Simulation summary

Ca2NaKBr6 (space group R3)
functional: PET-OMAD-S (machine-learned potential)
G_Hill: 9.68 GPa
Young's modulus (Voigt–Reuss–Hill average): 25.28 GPa
single-crystal elastic constant C11: 34.08 GPa
single-crystal elastic constant C12: 19.00 GPa
single-crystal elastic constant C13: 14.65 GPa
single-crystal elastic constant C33: 31.65 GPa

AgZnAsO4 (space group I-4)
functional: DFT (PBEsol)
G_Hill: 15.75 GPa
Young's modulus (Voigt–Reuss–Hill average): 42.57 GPa
single-crystal elastic constant C11: 80.01 GPa
single-crystal elastic constant C12: 60.41 GPa
single-crystal elastic constant C13: 39.36 GPa

Cd2Ge2PAs3 (space group C2)
functional: DFT (PBEsol)
G_Hill: 30.54 GPa
Young's modulus (Voigt–Reuss–Hill average): 79.03 GPa
highest Gamma-point phonon wavenumber of the calculated cell: 353.6 1/cm
Poisson's ratio (Hill): 0.294
speed of sound (longitudinal, polycrystalline): 4.420 km/s
aggregate shear-wave velocity V_S: 2.387 km/s

Ga4PBi2Sb (space group P-42m)
functional: PET-OMat-S (machine-learned potential)
G_Hill: 24.95 GPa
Young's modulus (Voigt–Reuss–Hill average): 62.91 GPa
highest Gamma-point phonon wavenumber of the calculated cell: 277.3 1/cm
mixing energy relative to Ga4PBi3 and Ga4PSb3 in the P-43m structure: 4.618 meV per atom
Poisson's ratio (Hill): 0.261
speed of sound (longitudinal, polycrystalline): 3.576 km/s

Ag2RbCsS6 (space group C2)
functional: PET-OMat-S+D3(BJ) (machine-learned potential)
G_Hill: 6.80 GPa
Young's modulus (Voigt–Reuss–Hill average): 18.20 GPa
highest Gamma-point phonon wavenumber of the calculated cell: 416.4 1/cm
mixing energy relative to CsAgS3 and RbAgS3 in the C2/c structure: 2.883 meV per atom
Poisson's ratio (Hill): 0.339
speed of sound (longitudinal, polycrystalline): 2.665 km/s

Sn2KSe2S2 (space group P1)
functional: PET-MAD-S 1.6 (machine-learned potential)
G_Hill: 8.36 GPa
Young's modulus (Voigt–Reuss–Hill average): 21.65 GPa
highest Gamma-point phonon wavenumber of the calculated cell: 357.6 1/cm
mixing energy relative to KSn2Se4 and KSn2S4 in the Cm structure: 2.23 meV per atom
Poisson's ratio (Hill): 0.296
speed of sound (longitudinal, polycrystalline): 2.772 km/s

Sr3BaS4 (space group P4/mmm)
functional: PET-MAD-S 1.6+D3(BJ) (machine-learned potential)
G_Hill: 33.70 GPa
Young's modulus (Voigt–Reuss–Hill average): 83.24 GPa
single-crystal elastic constant C11: 94.80 GPa
single-crystal elastic constant C12: 43.77 GPa
single-crystal elastic constant C13: 18.32 GPa
single-crystal elastic constant C33: 120.8 GPa

BaLi4As2 (space group R-3m)
functional: SevenNet-l3i5 (machine-learned potential)
G_Hill: 22.33 GPa
Young's modulus (Voigt–Reuss–Hill average): 52.66 GPa
single-crystal elastic constant C11: 64.81 GPa
single-crystal elastic constant C12: 12.77 GPa
single-crystal elastic constant C13: 7.35 GPa
single-crystal elastic constant C33: 61.78 GPa

PtPdCu2 (space group Fm-3m)
functional: PET-OMat-S (machine-learned potential)
G_Hill: 39.63 GPa
Young's modulus (Voigt–Reuss–Hill average): 110.2 GPa
single-crystal elastic constant C11: 177.2 GPa
single-crystal elastic constant C12: 160.8 GPa
single-crystal elastic constant C44: 96.19 GPa
Poisson's ratio (Hill): 0.390

Cu4ZrMg3 (space group R-3m)
functional: MACE-MPA-0 (machine-learned potential)
G_Hill: 32.87 GPa
Young's modulus (Voigt–Reuss–Hill average): 85.98 GPa
single-crystal elastic constant C11: 140.2 GPa
single-crystal elastic constant C12: 53.41 GPa
single-crystal elastic constant C13: 40.34 GPa
single-crystal elastic constant C33: 125.7 GPa

Co7ZnPt (space group Imm2)
functional: PET-OMat-S (machine-learned potential)
G_Hill: 79.95 GPa
Young's modulus (Voigt–Reuss–Hill average): 207.4 GPa
highest Gamma-point phonon wavenumber of the calculated cell: 258.6 1/cm
mixing energy relative to PtZn8 and PtCo8 in the I4/mmm structure: 5.408 meV per atom
Poisson's ratio (Hill): 0.297
speed of sound (longitudinal, polycrystalline): 5.128 km/s

Rh5HfY4 (space group P4/mmm)
functional: MACE-MPA-0 (machine-learned potential)
G_Hill: 38.82 GPa
Young's modulus (Voigt–Reuss–Hill average): 104.6 GPa
single-crystal elastic constant C11: 166.5 GPa
single-crystal elastic constant C12: 89.05 GPa
single-crystal elastic constant C13: 84.90 GPa
single-crystal elastic constant C33: 178.6 GPa

Y5ScN6 (space group C2/m)
functional: DFT (PBEsol)
G_Hill: 131.3 GPa
Young's modulus (Voigt–Reuss–Hill average): 315.3 GPa
Poisson's ratio (Hill): 0.201
speed of sound (longitudinal, polycrystalline): 7.810 km/s
aggregate shear-wave velocity V_S: 4.778 km/s
Debye temperature derived from elastic moduli: 654.8 K

AlZnCu4 (space group C2/m)
functional: MACE-MPA-0 (machine-learned potential)
G_Hill: 40.80 GPa
Young's modulus (Voigt–Reuss–Hill average): 110.3 GPa
Poisson's ratio (Hill): 0.352
speed of sound (longitudinal, polycrystalline): 4.860 km/s
aggregate shear-wave velocity V_S: 2.321 km/s
Debye temperature derived from elastic moduli: 333.4 K

GaIr2Ca2 (space group Immm)
functional: PET-OMAD-S (machine-learned potential)
G_Hill: 39.78 GPa
Young's modulus (Voigt–Reuss–Hill average): 105.1 GPa
Poisson's ratio (Hill): 0.321
speed of sound (longitudinal, polycrystalline): 4.120 km/s
aggregate shear-wave velocity V_S: 2.114 km/s
Debye temperature derived from elastic moduli: 260.0 K

ZrHfK2O6 (space group Cm)
functional: HSE06 hybrid DFT
G_Hill: 47.13 GPa
Young's modulus (Voigt–Reuss–Hill average): 123.7 GPa
mixing energy relative to KHfO3 and KZrO3 in the C2/m structure: 0.012 meV per atom
Poisson's ratio (Hill): 0.312
speed of sound (longitudinal, polycrystalline): 5.801 km/s
aggregate shear-wave velocity V_S: 3.030 km/s